Relaxed structures from a DFT study of interstitial O near the interface of amorphous Al2O3 on amorphous In3GaZn2O8

They can include metastable forms and reference structures, such as a clean host or a free molecule. Learned potentials proposed many of the starting structures, and made any amorphous part.

A periodic cell (Al52Ga10In30O159Zn20, charge -2), relaxed in r2SCAN:
271
Lattice="11 0 0 0 11 0 0 0 26.1985" pbc="T T T"
O 7.56 9.479 0.237
O 0.35 10.076 0.216
In 8.225 3.531 0.418
In 2.54 3.74 0.644
O 5.541 7.17 0.606
Zn 3.593 0.343 0.768
Zn 6.969 0.25 0.809
O 9.226 5.19 1.004
Ga 5.719 5.272 1.04
O 5.957 3.178 1.139
In 3.468 7.456 1.109
In 9.412 9.116 1.093
O 1.319 7.735 1.157
O 3.841 5.221 1.397
In 0.094 6.026 1.446
O 9.166 2.236 1.707
Zn 0.037 2.407 1.672
O 3.252 9.68 1.724
O 3.248 2.04 1.887
Zn 1.317 9.71 2.011
O 1.023 3.982 2.291
O 5.851 0.097 2.389
O 9.483 7.488 2.387
O 0.848 0.777 2.623
O 8.862 10.523 2.584
O 6.533 5.63 2.713
Zn 8.463 5.752 2.727
In 5.296 2.092 2.784
O 3.963 7.246 3.162
Zn 4.091 5.168 3.415
Ga 2.323 1.584 3.493
Zn 8.848 2.712 3.542
In 4.286 9.505 3.538
Ga 10.311 0.051 3.603
O 0.574 6.523 3.618
O 0.231 9.409 3.682
O 7.128 1.961 3.921
O 9.425 4.495 4
O 3.644 0.481 4.214
O 4.675 3.506 4.161
Ga 10.171 7.715 4.152
O 6.132 8.951 4.213
In 7.253 10.72 4.166
Zn 2.326 7.143 4.301
In 0.615 4.477 4.366
In 6.369 6.888 4.526
O 10.007 1.508 4.631
O 2.641 5.303 4.82
O 1.734 2.61 4.908
O 8.48 7.133 4.917
O 2.945 8.806 5.112
Zn 1.14 9.372 5.505
In 6.271 2.879 5.619
O 6.779 4.98 5.624
O 8.837 10.179 5.556
Zn 4.315 0.538 6.03
O 6.347 0.525 6.013
In 8.887 4.976 6.04
O 10.754 8.026 5.959
O 5.133 6.926 6.221
In 3.074 3.947 6.251
O 0.038 4.918 6.341
In 9.136 1.048 6.516
Zn 1.111 1.643 6.555
O 4.461 2.415 6.612
O 8.078 2.953 6.743
O 1.001 10.729 6.828
In 8.796 8.428 6.865
In 3.93 8.325 7.046
Zn 5.843 5.489 7.305
Zn 0.175 6.56 7.395
O 10.544 2.096 7.534
O 9.019 6.405 7.583
O 1.896 8.059 7.646
O 4.291 10.342 7.571
O 2.062 2.882 7.778
O 4.073 4.774 8.021
O 7.09 8.771 8.019
In 6.385 10.778 8.069
Ga 0.847 9.55 8.232
O 8.318 0.584 8.413
In 3.95 2.506 8.698
O 10.071 9.239 8.763
In 7.759 2.769 8.873
O 6.713 4.751 8.885
O 5.906 1.725 8.965
In 0.303 3.146 9.112
O 4.331 7.991 9.161
Zn 8.471 5.593 9.253
O 0.338 6.743 9.351
Zn 2.192 7.436 9.544
O 3.181 0.975 9.845
O 9.37 3.892 9.759
In 3.833 10.014 9.83
O 1.669 9.664 9.891
In 4.555 5.295 9.986
In 6.54 8.11 9.983
In 9.276 0.011 10.179
O 5.965 10.149 10.244
Ga 10.181 7.899 10.283
O 10.782 1.424 10.411
O 1.676 3.937 10.441
O 8.418 7.158 10.417
Zn 1.46 0.529 10.63
O 4.46 3.303 10.677
O 7.93 1.658 10.907
Zn 5.91 1.79 10.953
O 2.934 6.487 11.042
O 5.805 6.446 11.085
O 9.816 9.452 11.486
Ga 2.843 3.008 11.601
In 9.31 2.862 11.88
O 10.636 6.997 11.933
In 1.226 5.522 11.955
O 3.701 9.491 11.978
Zn 8.675 6.21 12.222
O 2.101 1.455 12.255
In 4.46 7.438 12.3
Zn 5.579 10.321 12.434
O 5.319 1.176 12.646
O 10.824 4.024 12.581
O 6.263 8.57 12.648
O 8.053 4.468 12.684
O 2.881 4.345 12.837
Ga 10.07 8.607 13.162
O 10.094 1.385 13.335
Ga 0.906 1.444 13.616
In 2.535 9.428 13.682
O 8.717 7.425 13.757
O 3.46 7.516 14.047
O 0.711 8.424 14.024
Ga 5.95 1.799 14.233
O 5.615 3.688 14.212
O 0.952 5.638 14.247
Al 7.368 4.102 14.254
Al 0.025 4.187 14.305
Zn 3.844 4.401 14.401
O 7.729 2.343 14.495
In 7.195 8.643 14.517
O 1.487 10.991 14.561
O 9.419 9.839 14.724
O 6.406 10.595 14.665
O 1.044 2.846 14.788
Al 0.801 7.078 15.148
In 9.198 0.98 15.2
O 9.614 4.387 15.362
O 7.296 5.517 15.409
O 3.146 9.377 15.774
O 4.098 5.747 15.904
Al 3.721 7.627 15.875
O 5.686 7.669 15.917
O 5.292 1.536 16.011
Al 8.97 5.966 15.995
O 10.254 7.215 16.023
Al 9.795 8.952 16.239
Al 6.213 0.051 16.341
O 3.075 3.506 16.3
Al 1.881 10.517 16.261
Al 5.802 5.843 16.409
O 2.021 6.907 16.367
Al 1.286 2.613 16.557
O 8.106 8.481 16.611
O 10.455 2.023 16.721
Al 2.452 5.175 16.716
O 7.903 0.357 16.828
O 2.129 1.118 16.908
O 0.318 9.741 16.911
Al 4.587 2.849 16.985
O 0.745 4.316 17.064
Al 9.799 3.628 17.233
O 5.737 4.182 17.279
O 5.54 9.833 17.406
Al 6.578 8.269 17.473
O 8.905 5.211 17.638
O 8.064 2.896 17.769
O 3.944 7.735 17.901
O 6.638 6.424 17.967
Al 7.289 4.45 18.119
Al 7.954 1.256 18.337
Al 4.121 9.399 18.343
O 2.623 10.245 18.258
O 4.223 2.036 18.49
O 2.613 5.285 18.481
Al 2.57 1.124 18.732
Al 0.847 9.633 18.653
O 1.47 2.578 18.799
Al 2.722 6.968 18.921
Al 1.114 4.383 19.039
O 10.228 3.517 19.111
O 1.343 8.017 19.149
O 6.495 0.64 19.164
O 6.846 8.568 19.246
O 10.168 9.121 19.277
O 9.336 0.917 19.386
O 0.073 5.784 19.434
O 0.798 0.227 19.539
Al 10.894 1.883 19.484
Al 7.221 6.835 19.686
O 7.487 4.75 19.878
Al 9.449 5.057 19.863
Al 10.672 7.462 19.889
Al 5.09 1.571 19.984
O 8.933 6.829 20.024
O 4.548 9.392 20.146
Al 6.39 10.026 20.272
Al 9.48 10.379 20.26
O 3.346 0.909 20.435
O 3.415 6.825 20.552
O 1.818 4.338 20.904
O 5.928 6.426 20.863
O 5.912 2.861 20.982
O 7.972 10.238 21.073
O 0.431 1.927 21.247
Al 6.141 4.668 21.301
Al 4.821 7.798 21.292
Al 0.953 0.218 21.431
O 5.575 0.392 21.386
O 2.07 9.846 21.546
Al 3.791 10.501 21.485
O 9.83 4.66 21.582
Al 2.928 5.523 21.625
O 0.143 7.462 21.612
O 10.412 10.433 21.734
O 6.163 8.805 21.985
Al 1.344 3.12 22.079
O 4.35 4.603 22.195
Al 6.505 1.703 22.312
Al 1.689 8.176 22.383
Al 0.091 5.777 22.485
O 3.615 8.297 22.588
O 8.166 2.311 22.689
Al 7.545 9.603 22.658
O 7.173 4.875 22.823
O 1.869 6.319 22.798
Al 8.823 4.131 22.95
O 2.74 2.438 22.999
O 0.598 4.054 23.334
O 3.966 10.935 23.294
O 0.995 0.441 23.429
Al 10.449 10.033 23.43
Al 4.123 3.425 23.502
O 8.969 8.93 23.474
O 7.006 0.102 23.567
O 5.569 2.41 23.685
O 9.784 5.909 23.729
Al 2.629 0.88 23.869
O 0.734 8.828 23.86
O 4.976 6.437 24.08
Al 6.527 5.769 24.23
Al 4.116 7.907 24.216
Al 8.547 1.549 24.27
Al 5.393 10.804 24.349
Al 9.222 7.399 24.407
O 9.82 0.347 24.577
O 9.318 3.379 24.6
O 7.526 7.126 24.836
O 5.355 9.102 24.822
Al 0.046 3.855 24.976
O 3.976 3.399 25.286
O 2.788 8.043 25.348
Al 0.517 0.618 25.377
O 2.333 0.633 25.547
O 7.441 1.794 25.65
Al 5.652 2.586 25.588
O 6.562 4.613 25.574
Al 0.994 8.416 25.629
O 5.16 0.769 25.822
O 10.238 7.784 25.787
Al 6.524 8.22 25.829
O 0.435 2.34 25.885
O 0.992 4.964 25.971

A periodic cell (Al52Ga10In30O159Zn20, charge +1, net moment 1 μB), relaxed in r2SCAN:
271
Lattice="11 0 0 0 11 0 0 0 26.1985" pbc="T T T"
O 7.533 9.479 0.24
O 0.324 10.072 0.204
In 8.236 3.524 0.38
In 2.544 3.738 0.635
O 5.539 7.164 0.622
Zn 6.924 0.24 0.798
Zn 3.586 0.331 0.761
O 9.218 5.184 1
Ga 5.72 5.271 1.033
O 5.966 3.193 1.144
In 3.464 7.454 1.094
In 9.397 9.126 1.051
O 1.315 7.74 1.156
O 3.843 5.214 1.415
In 0.076 6.043 1.386
Zn 0.039 2.411 1.614
O 9.171 2.233 1.69
O 3.265 9.671 1.733
O 3.285 2.022 1.918
Zn 1.328 9.72 1.952
O 1.041 3.956 2.267
O 5.839 0.106 2.427
O 9.449 7.503 2.374
O 0.85 0.783 2.566
O 8.85 10.519 2.567
O 6.517 5.622 2.743
Zn 8.45 5.745 2.694
In 5.321 2.12 2.776
O 3.943 7.258 3.168
Zn 4.094 5.166 3.405
Ga 10.312 0.091 3.517
Ga 2.326 1.527 3.471
Zn 8.858 2.73 3.505
O 0.559 6.501 3.598
O 0.243 9.441 3.637
In 4.273 9.453 3.558
O 7.15 1.97 3.924
O 9.434 4.504 3.986
Ga 10.2 7.741 4.078
In 7.255 10.703 4.119
O 4.679 3.505 4.214
O 6.133 8.934 4.239
O 3.521 0.346 4.288
In 0.632 4.424 4.301
Zn 2.298 7.109 4.258
In 6.373 6.88 4.527
O 10.041 1.523 4.6
O 2.633 5.275 4.815
O 1.756 2.552 4.901
O 8.521 7.127 4.948
O 2.908 8.697 5.219
Zn 1.158 9.499 5.394
O 8.859 10.189 5.527
In 6.304 2.869 5.61
O 6.84 4.983 5.646
O 10.827 8.096 5.884
Zn 4.32 0.464 6.035
O 6.357 0.504 5.985
In 8.941 5.005 6.01
In 3.143 3.841 6.145
O 5.13 6.89 6.234
O 0.084 4.832 6.303
In 9.145 1.062 6.454
Zn 1.159 1.571 6.541
O 4.513 2.335 6.618
O 8.127 2.963 6.737
In 8.844 8.41 6.733
O 1.157 10.636 6.909
Zn 0.366 6.564 7.045
In 3.835 8.199 7.08
Zn 5.87 5.463 7.288
O 10.599 1.952 7.559
O 9.338 6.464 7.593
O 4.322 10.236 7.595
O 2.111 2.843 7.748
O 1.715 7.752 7.922
O 7.147 8.758 7.856
O 4.158 4.686 8.008
In 6.429 10.774 7.994
Ga 0.867 9.464 8.269
O 8.34 0.575 8.372
In 3.996 2.509 8.685
In 7.768 2.798 8.821
O 6.843 4.852 8.887
O 10.135 9.214 8.944
O 5.948 1.71 8.977
In 0.389 3.061 9.077
O 4.385 7.88 9.144
Zn 8.66 5.635 9.167
O 9.453 3.91 9.707
In 6.527 8.03 9.685
In 3.931 10.02 9.795
O 3.279 0.99 9.899
In 4.569 5.318 9.945
Zn 2.108 7.534 9.892
O 1.792 9.631 9.888
In 9.329 0.099 10.119
O 6.072 10.035 10.189
O 10.882 1.402 10.419
O 1.755 3.874 10.43
O 8.429 7.203 10.385
Ga 10.059 8.118 10.531
Zn 1.549 0.512 10.633
O 4.544 3.335 10.695
O 0.391 6.909 10.721
O 7.981 1.721 10.86
Zn 5.939 1.845 10.968
O 3.101 6.391 11.096
O 5.92 6.459 11.074
Ga 2.944 2.936 11.601
O 9.779 9.615 11.638
In 9.207 3.071 11.751
In 1.323 5.376 11.942
Zn 7.673 6.201 11.929
O 3.845 9.441 11.936
O 2.183 1.398 12.284
In 4.556 7.427 12.338
Zn 5.777 10.213 12.265
O 5.485 1.041 12.608
O 10.854 3.764 12.603
O 7.888 4.481 12.684
O 6.419 8.468 12.786
O 2.858 4.201 12.92
O 9.154 6.953 13.159
Ga 10.387 9.893 13.401
O 10.284 0.797 13.457
Ga 1.022 1.484 13.664
In 2.677 9.47 13.671
O 0.671 8.578 13.779
O 0.742 5.743 13.982
O 3.462 7.516 14.01
O 5.629 3.521 14.203
Ga 6.005 1.634 14.271
Al 7.36 4.015 14.327
Al 10.96 4.215 14.3
O 8.444 7.018 14.286
O 7.825 2.263 14.412
Zn 3.886 4.266 14.466
O 1.579 10.976 14.57
In 7.101 8.753 14.712
O 0.94 2.855 14.834
O 6.366 10.682 14.812
Al 0.717 7.186 14.937
O 9.274 9.801 14.893
O 9.512 4.393 15.285
In 9.2 1.034 15.387
O 7.178 5.374 15.51
O 3.17 9.352 15.76
O 4.054 5.724 15.889
Al 3.674 7.593 15.865
Al 8.905 5.986 15.953
O 10.261 7.235 15.967
O 5.648 7.643 15.961
O 5.299 1.572 16.093
O 1.944 6.885 16.147
O 3.019 3.509 16.314
Al 1.929 10.497 16.303
Al 9.769 8.896 16.402
Al 6.179 0.107 16.529
Al 5.721 5.811 16.483
Al 1.26 2.632 16.63
Al 2.369 5.203 16.686
O 8.071 8.398 16.685
O 10.424 2.051 16.789
O 7.905 0.345 16.932
O 2.098 1.119 16.905
O 0.313 9.739 16.894
Al 4.526 2.856 17.048
O 0.666 4.353 17.001
Al 9.779 3.684 17.272
O 5.652 4.183 17.382
O 5.507 9.787 17.45
Al 6.526 8.221 17.549
O 8.877 5.25 17.606
O 8.038 2.922 17.76
O 3.851 7.709 17.877
O 6.582 6.406 18.019
Al 7.259 4.479 18.128
O 2.596 10.23 18.219
Al 7.92 1.309 18.413
O 2.532 5.317 18.441
Al 4.077 9.361 18.369
O 4.143 2.027 18.528
O 1.423 2.608 18.738
Al 0.825 9.642 18.654
Al 2.512 1.116 18.753
Al 2.679 6.964 18.969
O 6.429 0.655 19.138
O 10.202 3.547 19.123
Al 1.082 4.406 19.078
O 1.307 8.027 19.153
O 10.125 9.137 19.23
O 6.811 8.546 19.293
O 9.31 0.947 19.428
O 0.791 0.251 19.506
Al 10.863 1.903 19.488
O 0.042 5.8 19.453
Al 7.198 6.816 19.741
O 7.484 4.758 19.891
Al 9.423 5.072 19.91
Al 10.639 7.476 19.908
Al 5.029 1.566 20.011
O 8.91 6.845 20.052
O 4.504 9.371 20.152
Al 6.347 10.008 20.304
Al 9.446 10.383 20.259
O 3.285 0.886 20.462
O 3.403 6.805 20.563
O 1.82 4.328 20.886
O 5.905 6.41 20.903
O 5.886 2.852 20.984
O 7.941 10.247 21.072
O 0.43 1.935 21.229
Al 6.112 4.652 21.325
Al 4.804 7.783 21.315
Al 0.947 0.225 21.428
O 5.542 0.383 21.383
O 2.031 9.824 21.529
Al 3.751 10.467 21.506
O 9.816 4.656 21.604
Al 2.915 5.511 21.647
O 0.114 7.469 21.623
O 10.403 10.43 21.711
O 6.14 8.815 21.984
Al 1.344 3.116 22.077
O 4.333 4.593 22.213
Al 6.484 1.693 22.312
Al 1.663 8.175 22.385
Al 0.072 5.778 22.503
O 3.594 8.312 22.586
O 8.146 2.299 22.682
Al 7.531 9.597 22.663
O 7.157 4.86 22.831
O 1.85 6.324 22.796
O 2.73 2.434 23.006
Al 8.798 4.105 22.952
O 0.605 4.062 23.321
O 3.948 10.925 23.302
O 0.985 0.443 23.413
Al 10.432 10.024 23.411
Al 4.111 3.414 23.515
O 8.957 8.921 23.467
O 6.995 0.099 23.569
O 5.552 2.393 23.691
O 9.782 5.896 23.754
Al 2.617 0.878 23.872
O 0.718 8.831 23.859
O 4.966 6.449 24.077
Al 6.515 5.77 24.227
Al 4.101 7.915 24.212
Al 8.518 1.516 24.256
Al 9.211 7.391 24.406
Al 5.378 10.804 24.352
O 9.806 0.332 24.562
O 9.314 3.364 24.591
O 7.515 7.125 24.837
O 5.338 9.103 24.828
Al 0.042 3.858 24.953
O 3.974 3.391 25.3
O 2.774 8.041 25.346
Al 0.5 0.613 25.354
O 2.316 0.617 25.55
O 7.428 1.789 25.648
Al 5.653 2.584 25.588
O 6.554 4.613 25.572
Al 0.985 8.414 25.615
O 5.158 0.763 25.837
O 10.234 7.763 25.791
Al 6.507 8.213 25.825
O 0.438 2.34 25.854
O 0.99 4.959 25.962

A periodic cell (Al52Ga10In30O159Zn20, charge +1, net moment 1 μB), relaxed in r2SCAN:
271
Lattice="11 0 0 0 11 0 0 0 26.1985" pbc="T T T"
O 7.53 9.475 0.243
O 0.324 10.066 0.207
In 8.235 3.522 0.384
In 2.54 3.734 0.634
O 5.537 7.158 0.624
Zn 6.922 0.236 0.805
Zn 3.586 0.328 0.765
O 9.213 5.183 1.006
Ga 5.717 5.266 1.036
O 5.962 3.191 1.147
In 3.462 7.45 1.098
In 9.393 9.121 1.056
O 1.313 7.733 1.161
O 3.838 5.211 1.416
In 0.073 6.037 1.393
Zn 0.035 2.415 1.616
O 9.167 2.233 1.698
O 3.26 9.667 1.738
O 3.279 2.021 1.92
Zn 1.323 9.714 1.956
O 1.034 3.962 2.27
O 5.832 0.105 2.432
O 9.437 7.501 2.383
O 0.843 0.784 2.564
O 8.84 10.518 2.569
O 6.509 5.617 2.748
Zn 8.442 5.742 2.699
In 5.316 2.12 2.78
O 3.935 7.253 3.173
Zn 4.083 5.16 3.405
Ga 10.306 0.094 3.511
Ga 2.318 1.526 3.472
Zn 8.85 2.726 3.514
O 0.545 6.502 3.608
O 0.232 9.44 3.639
In 4.262 9.449 3.566
O 7.142 1.967 3.932
O 9.423 4.501 3.994
Ga 10.183 7.741 4.088
In 7.244 10.7 4.126
O 4.669 3.502 4.218
O 6.123 8.93 4.24
O 3.505 0.34 4.292
In 0.62 4.423 4.308
Zn 2.286 7.106 4.26
In 6.359 6.874 4.532
O 10.031 1.514 4.608
O 2.622 5.273 4.815
O 1.745 2.551 4.902
O 8.505 7.122 4.96
O 2.897 8.69 5.226
Zn 1.147 9.492 5.393
O 8.835 10.18 5.541
In 6.296 2.863 5.621
O 6.825 4.976 5.655
O 10.806 8.098 5.894
Zn 4.305 0.464 6.038
O 6.339 0.5 5.992
In 8.925 5.002 6.019
In 3.136 3.841 6.143
O 5.131 6.898 6.25
O 0.068 4.827 6.312
In 9.134 1.053 6.462
Zn 1.149 1.568 6.541
O 4.5 2.333 6.623
O 8.123 2.959 6.744
In 8.816 8.404 6.749
O 1.139 10.631 6.905
Zn 0.347 6.562 7.05
In 3.821 8.195 7.092
Zn 5.868 5.467 7.303
O 10.595 1.92 7.579
O 9.322 6.461 7.606
O 4.298 10.239 7.597
O 2.097 2.851 7.742
O 1.689 7.751 7.93
O 7.135 8.761 7.898
O 4.147 4.692 8.008
In 6.406 10.778 8.008
Ga 0.834 9.461 8.262
O 8.321 0.573 8.376
In 3.982 2.519 8.688
In 7.76 2.799 8.831
O 6.838 4.851 8.899
O 5.934 1.72 8.982
O 10.107 9.206 8.957
In 0.379 3.066 9.071
Zn 8.652 5.635 9.186
O 4.357 7.888 9.158
O 9.449 3.903 9.714
In 6.502 8.055 9.734
In 3.887 10.036 9.786
O 3.236 1.011 9.901
In 4.538 5.33 9.945
Zn 2.073 7.543 9.902
O 1.75 9.645 9.881
In 9.309 0.087 10.12
O 6.018 10.062 10.198
O 10.841 1.421 10.448
O 1.738 3.861 10.438
O 8.413 7.194 10.427
Zn 1.511 0.516 10.643
Ga 10.04 8.117 10.552
O 4.531 3.346 10.693
O 0.367 6.904 10.747
O 7.966 1.699 10.867
Zn 5.941 1.871 10.976
O 3.065 6.39 11.095
O 5.881 6.467 11.084
Ga 2.937 2.917 11.598
O 9.777 9.618 11.655
In 9.254 2.998 11.752
Zn 7.63 6.119 11.898
O 3.75 9.457 11.921
In 1.31 5.363 11.957
O 2.17 1.383 12.294
In 4.497 7.446 12.331
Zn 5.659 10.277 12.285
O 5.415 1.104 12.619
O 10.857 3.763 12.633
O 7.879 4.409 12.633
O 6.268 8.552 12.79
O 2.848 4.188 12.915
O 10.253 0.841 13.434
O 8.405 7.333 13.436
Ga 10.393 9.921 13.417
Ga 1.006 1.482 13.668
In 2.619 9.451 13.67
O 0.629 8.544 13.775
O 0.76 5.725 14.027
O 9.168 6.374 13.955
O 3.407 7.499 14.011
O 5.61 3.544 14.222
Ga 5.995 1.645 14.28
Al 7.329 4.021 14.282
Al 10.99 4.186 14.332
O 7.806 2.279 14.427
Zn 3.859 4.274 14.469
O 1.484 10.94 14.571
In 7.107 8.738 14.668
O 6.395 10.69 14.792
O 0.98 2.836 14.854
O 9.294 9.841 14.908
Al 0.714 7.182 14.965
In 9.194 1.056 15.395
O 9.573 4.295 15.371
O 7.234 5.465 15.398
O 3.154 9.357 15.745
O 4.066 5.733 15.888
Al 8.96 5.928 15.928
Al 3.67 7.596 15.862
O 5.642 7.653 15.932
O 10.238 7.253 15.987
O 5.301 1.558 16.089
O 1.941 6.886 16.178
O 3.041 3.514 16.32
Al 1.914 10.492 16.305
Al 5.761 5.822 16.427
Al 9.755 8.919 16.409
Al 6.193 0.095 16.508
Al 1.284 2.623 16.649
O 8.045 8.427 16.635
Al 2.39 5.203 16.7
O 10.451 2.02 16.815
O 7.908 0.341 16.937
O 2.135 1.112 16.893
O 0.313 9.735 16.908
Al 4.553 2.86 17.035
O 0.696 4.345 17.024
Al 9.789 3.659 17.27
O 5.707 4.182 17.303
O 5.503 9.791 17.437
Al 6.518 8.225 17.526
O 8.876 5.234 17.595
O 8.05 2.906 17.774
O 3.859 7.716 17.875
O 6.591 6.409 17.987
Al 7.273 4.468 18.123
O 2.6 10.226 18.222
Al 7.924 1.294 18.423
Al 4.084 9.364 18.372
O 4.169 2.048 18.527
O 2.554 5.314 18.454
Al 2.538 1.113 18.747
O 1.44 2.594 18.735
Al 0.83 9.636 18.662
Al 2.69 6.966 18.969
O 6.436 0.641 19.15
O 10.215 3.538 19.123
Al 1.091 4.401 19.07
O 1.313 8.023 19.161
O 10.125 9.129 19.23
O 6.814 8.545 19.273
O 9.315 0.937 19.436
O 0.047 5.794 19.449
O 0.795 0.241 19.512
Al 10.872 1.89 19.481
Al 7.2 6.814 19.719
O 7.483 4.755 19.881
Al 9.43 5.064 19.907
Al 10.642 7.468 19.905
Al 5.043 1.564 20.011
O 8.912 6.837 20.04
O 4.512 9.367 20.154
Al 6.354 10.002 20.302
Al 9.451 10.373 20.264
O 3.307 0.881 20.447
O 3.407 6.806 20.567
O 1.822 4.323 20.885
O 5.909 6.409 20.888
O 5.895 2.85 20.986
O 7.946 10.234 21.075
O 0.436 1.929 21.226
Al 6.116 4.652 21.323
Al 4.807 7.779 21.317
Al 0.945 0.219 21.432
O 5.549 0.379 21.39
O 2.039 9.827 21.534
Al 3.76 10.468 21.507
O 9.815 4.653 21.603
Al 2.916 5.508 21.644
O 0.115 7.465 21.622
O 10.405 10.421 21.717
O 6.144 8.806 21.985
Al 1.345 3.113 22.076
O 4.336 4.59 22.211
Al 6.487 1.691 22.316
Al 1.666 8.171 22.385
Al 0.073 5.775 22.502
O 3.596 8.308 22.589
O 8.149 2.295 22.687
Al 7.532 9.592 22.666
O 7.159 4.859 22.83
O 1.851 6.319 22.795
O 2.732 2.429 23.004
Al 8.8 4.102 22.954
O 0.604 4.057 23.32
O 3.95 10.924 23.305
O 0.984 0.439 23.418
Al 10.434 10.019 23.417
Al 4.112 3.411 23.514
O 8.958 8.916 23.473
O 6.999 0.094 23.575
O 5.554 2.391 23.694
O 9.783 5.892 23.755
Al 2.617 0.874 23.875
O 0.719 8.824 23.862
O 4.967 6.444 24.078
Al 6.515 5.765 24.229
Al 4.1 7.911 24.215
Al 8.517 1.511 24.261
Al 9.211 7.385 24.41
Al 5.379 10.8 24.356
O 9.807 0.328 24.568
O 9.313 3.363 24.595
O 7.515 7.119 24.841
O 5.337 9.099 24.83
Al 0.041 3.854 24.953
O 3.972 3.387 25.3
O 2.774 8.035 25.35
Al 0.5 0.61 25.359
O 2.317 0.614 25.553
Al 5.651 2.582 25.59
O 6.553 4.607 25.573
Al 0.984 8.407 25.619
O 7.428 1.786 25.653
O 5.157 0.76 25.84
O 10.233 7.758 25.796
Al 6.506 8.208 25.828
O 0.438 2.337 25.857
O 0.987 4.956 25.963
